According to DFT-r2SCAN, Nd5Ga3 [I4/mcm] has a partial DOS of Nd 5d states at EF per eV and Nd atom of 1.20, a partial DOS of Ga 4s states at EF per eV and Ga atom of 0.028 and a partial DOS of Ga 4p states at EF per eV and Ga atom of 0.43. According to r2SCAN+rVV10, Cs8H3Br4Cl [R-3m] has a nearest-neighbour bond length d(Cs–H) of 3.28 Å, a nearest-neighbour bond length d(Cs–Cl) of 3.39 Å and a nearest-neighbour bond length d(Cs–Br) of 3.51 Å. At the DFT-r2SCAN level, TiNi12Ge3 [P4/mmm] shows an average volume per atom of 11.1 Å3/atom. According to DFT-r2SCAN, BiMgO2F [P21/m] has a ⟨V_Bader⟩(Bi) of 21.2 Å³, a ⟨V_Bader⟩(Mg) of 5.0 Å³, a ⟨V_Bader⟩(O) of 15.2 Å³ and a ⟨V_Bader⟩(F) of 17.1 Å³. According to r2SCAN+rVV10, AgSn3Te4 [I4/mmm] has a partial DOS of Ag 4d states at EF per eV and Ag atom of 0.18, a partial DOS of Sn 5s states at EF per eV and Sn atom of 0.18, a partial DOS of Sn 5p states at EF per eV and Sn atom of 0.15, a partial DOS of Te 5s states at EF per eV and Te atom of 0.016 and a partial DOS of Te 5p states at EF per eV and Te atom of 0.47. According to r2SCAN+rVV10, monoclinic C10H12N2O2 [P2_1] has an average electron effective mass of 16.00 m₀. At the DFT-r2SCAN level, Na3Ca2RhO6 [C2/m] shows a VB1–VB2 splitting in the spin channel of the VBM of 0.30 eV. According to r2SCAN+U, tetragonal Co2In2O7 [I4_1/amd] has an average electron effective mass of 0.97 m₀. According to DFT-r2SCAN, rhombohedral Sr2Mg15Zn2 [R-3m] has a computed VBM–CBM gap of 0.00 eV. At the DFT-HSE06 level, monoclinic Ba2Ti6O13 [C2/m] shows a size of the largest magnetic moment inside any titanium atomic sphere of 0.50 μB. According to DFT-r2SCAN, TiNiGa [P-62m] has an intraband plasma frequency of 2.25 eV, a Fermi-surface rms average of vF of 2.47 ×10⁵ m/s, a ρλ of 29.4 ×10⁻¹⁶ Ω m², an ωp,min of 0.54 eV, a max. plasma freq. of 3.81 eV and a ρ0λ along the best axis of 10.7 ×10⁻¹⁶ Ω m². At the DFT-r2SCAN level, hexagonal Zr10Sn3Bi3 [P-62m] shows a 6s orbital population per Bi atom (occupied states) of 1.5, a DOS-weighted average of E − EF over occupied Bi 6s states of -12.15 eV, a 6p orbital population per Bi atom (occupied states) of 3.5 and a DOS-weighted average of E − EF over occupied Bi 6p states of -3.82 eV. At the DFT-r2SCAN level, tetragonal Cr5Sb4 [I4/m] shows a 3d orbital population per Cr atom (occupied states) of 5.0, a DOS-weighted average of E − EF over occupied Cr 3d states of -1.95 eV, a 5s orbital population per Sb atom (occupied states) of 1.7, a DOS-weighted average of E − EF over occupied Sb 5s states of -9.25 eV, a 5p orbital population per Sb atom (occupied states) of 3.6 and a DOS-weighted average of E − EF over occupied Sb 5p states of -2.80 eV. According to DFT-r2SCAN, tetragonal Ti4MnBe3 [P4/mmm] has a ⟨V_Bader⟩(Ti) of 11.3 Å³, a ⟨V_Bader⟩(Mn) of 16.9 Å³ and a ⟨V_Bader⟩(Be) of 13.4 Å³. At the DFT-r2SCAN level, hexagonal Hf2Fe3Pt [P6_3/mmc] shows an unscreened Drude ħω_p of 2.03 eV, a lowest principal unscreened plasma frequency of 1.93 eV, an energy of the lowest-lying plasmon of 16.82 eV, a plasmonic FOM (−Re ε/Im ε) at 633 nm of 0.04, a solar energy absorption of an opaque layer of 38 % and a light transmittance τv of a 10 nm layer of 18 %. According to r2SCAN shifted to the HSE06 gap, monoclinic Na2(BrO3)(ClO3) [P2_1] has a static index of refraction (electronic only) of 1.67, an ε∞ of 2.78, a refractive index at a wavelength of 589 nm of 1.69, a birefringence in the long-wavelength limit of 0.022, a Δn(589 nm) of 0.025 and an Abbe's number of 44. According to r2SCAN+rVV10, triclinic C12H38B4N2O6 [P-1] has a single-crystal elastic constant C11 of 19.2 GPa, a single-crystal elastic constant C12 of 6.4 GPa, a single-crystal elastic constant C13 of 8.4 GPa, a single-crystal elastic constant C22 of 18.6 GPa, a single-crystal elastic constant C23 of 7.3 GPa and a single-crystal elastic constant C33 of 21.6 GPa. At the DFT-r2SCAN level, orthorhombic LaCu6Ga6 [Immm] shows a CIELAB lightness L* of 85, a CIE 1976 a* coordinate of -3, a yellowness (b*) of 3 and a C* (CIELAB color) of 4. At the DFT-r2SCAN level, Sr2GdCu2RuO8 [P4/mmm] shows an average volume per atom of 12.2 Å3/atom. According to DFT-r2SCAN, LaGdO2 [R-3m] has an intraband plasma frequency of 3.37 eV, a Fermi-surface rms average of vF of 5.09 ×10⁵ m/s, a ρλ of 23.5 ×10⁻¹⁶ Ω m², an ωp,min of 2.29 eV, a max. plasma freq. of 3.79 eV and a ρ0λ along the best axis of 19.0 ×10⁻¹⁶ Ω m². According to DFT-r2SCAN, orthorhombic Ti2AuGa [Cmmm] has a Vzz at the Ti nucleus of 2.34 ×10²¹ V/m², a (Vxx − Vyy)/Vzz at the Ti site of 0.08, a magnitude of CQ(Ti) of 14.0 MHz, a highest ν_NQR(Ti) of 3.00 MHz, a Vzz at the Ga nucleus of -8.51 ×10²¹ V/m² and a (Vxx − Vyy)/Vzz at the Ga site of 0.13. At the r2SCAN + spin-orbit coupling level, orthorhombic ZrTaCr [Imma] shows an orbital moment μL of Cr for spins parallel to the a axis of -0.102 μB and an orbital moment of Cr for c-axis magnetisation of -0.061 μB. According to DFT-r2SCAN, CaTiTaIr2 [I-4m2] has an interband ε2 averaged over 800–2500 nm of 26. According to DFT-r2SCAN, Mg2AgSn [P21/m] has a partial DOS of Ag 4d states at EF per eV and Ag atom of 0.037, a partial DOS of Sn 5s states at EF per eV and Sn atom of 0.025 and a partial DOS of Sn 5p states at EF per eV and Sn atom of 0.55. At the DFT-r2SCAN level, cubic AuAsF6 [F-43m] shows a m*_DOS (electrons) of 0.57 m₀, an effective density of states in the conduction band at 300 K of 1.1e+19 cm⁻³, a splitting between the lowest and second-lowest conduction bands of 2.96 eV, a hole effective mass of 4.8 m₀, a hole density-of-states effective mass of 19 m₀ and an effective DOS Nv (T = 300 K) of 2.1e+21 cm⁻³. At the r2SCAN+rVV10 level, Sr2Ca3Sb4 [P21/c] shows a rigidity modulus of 24.1 GPa, a Young's modulus (Y) of 60.4 GPa, a Poisson's ratio σ of 0.25, a volumetric mass density of 4.54 g/cm³, a bulk modulus (K) of 40.0 GPa and a universal anisotropy index A^U of 0.18. According to DFT-r2SCAN, orthorhombic La11Mg9Co4 [Cmmm] has a net spin moment of 0.14 μB/atom. At the r2SCAN+U+rVV10 level, cubic Cs2WI6 [Fm-3m] shows a W-site μ_spin magnitude (incl. SOC) of 1.57 μB. At the r2SCAN shifted to the HSE06 gap level, HgPa2F9 [P6/mmm] shows a static index of refraction (electronic only) of 2.89, an ε∞ of 8.34, a refractive index at a wavelength of 589 nm of 1.77, a birefringence in the long-wavelength limit of 2.294, a Δn(589 nm) of 0.037 and a threshold energy for direct absorption of 1 per micrometer of 0.34 eV. According to DFT-HSE06, orthorhombic EuI3 [Cmcm] has a computed VBM–CBM gap of 0.00 eV. According to r2SCAN+rVV10, rhombohedral Tl4Dy3TmS8 [R-3m] has a formation energy per atom of -1.74 eV/atom. According to r2SCAN+rVV10, triclinic C6H16N6NiS2 [P-1] has a single-crystal elastic constant C11 of 22.1 GPa, a single-crystal elastic constant C12 of 6.3 GPa, a single-crystal elastic constant C13 of 14.3 GPa, a single-crystal elastic constant C22 of 29.0 GPa, a single-crystal elastic constant C23 of 13.9 GPa and a single-crystal elastic constant C33 of 37.1 GPa.